Computed values

With HISS, we obtain for O on C's site with added H near the SiO2/4H-SiC(11-20) interface (site 2.5 Å into 4H-SiC from slab interface 1) (remark: one site in one model; a metastable level in HSE06; the same calculation in HSE06 missed its lab check) a thermodynamic charge-state transition energy (+1/0) measured from the valence band top of 4H-SiC of 3.33 eV and a thermodynamic charge-state transition energy (0/-1) measured from the valence band top of 4H-SiC of 2.77 eV.